First-principles data

| crystal | space group | system | functional | remark | result |
|---|---|---|---|---|---|
| ordered ZnS0.5Te0.5 | P-4m2 | [001] axis strained uniaxially by +1.6% | DFT-LDA | - | volume 22.8 Å³ per atom |
| HgSnSeTe | P3m1 | - | r²SCAN | - | energy of formation -0.15 eV per atom |
| ZnCs4P2 | R-3m | - | r²SCAN | - | lowest optical phonon at the zone centre (negative if imaginary) 32.62 cm⁻¹; mean electronic relative permittivity 4.609; long-wavelength refractive index (mean over directions) 2.147 |
| HgZn4S5 | I-4m2 | - | HSE | - | mean electron mass 0.19 electron masses |
| spinel In2CdO4 | Fd-3m | biaxially strained by +2% in the (110) plane | HSE03 | - | calculated band gap 2.11 eV |
| SrLi2Na2P2 | R-3m | - | revPBE0 | - | calculated band gap 2.52 eV |
| CuAu3 | Pm-3m | +2.4% [110]/[001] shear strain | MS2 | doubtful: the k-mesh, or the interpolation on it, may be too coarse | density of states within about 0.2 eV of the Fermi level 0.302 states/eV per atom; mean Fermi velocity 8.567 10⁵ m/s |
| Ag2ZnGeS4 | I-42m | - | HSE | - | volume 21.8 Å³ per atom |
| Mo3NbTi | R3m | - | rev-vdW-DF2 | - | density of states within about 0.2 eV of the Fermi level 0.669 states/eV per atom |
| YHBrI | R3m | - | HSE12 | - | calculated band gap 4.28 eV |
| MgSnN2 | Cm | - | vdW-DF2 | - | lowest optical phonon at the zone centre (negative if imaginary) 101.3 cm⁻¹ |
| Hf2ZrC3 | I4/mmm | - | GGA-PBEsol | - | density of states within about 0.2 eV of the Fermi level 0.141 states/eV per atom; Drude plasma energy (mean over directions) 3.190 eV; Drude plasma energy (in the basal plane) 3.192 eV; Drude plasma energy (along c) 3.184 eV; resistivity times mean free path, ρλ (mean over directions) 31.88 10⁻¹⁶ Ω m²; resistivity times mean free path, ρλ (in the basal plane) 32.22 10⁻¹⁶ Ω m² |